Calculated properties

Compound	Space group	Case	Theory	Remark	Surface energy [J/m2]
SrLaYHfO6	P21	(100) surface	r²SCAN	-	1.2
BaGa₁₂O₁₉ (barium hexagallate)	P6₃mc, no. 186	(101̄3)-oriented surface	r²SCAN	may be polar	1.8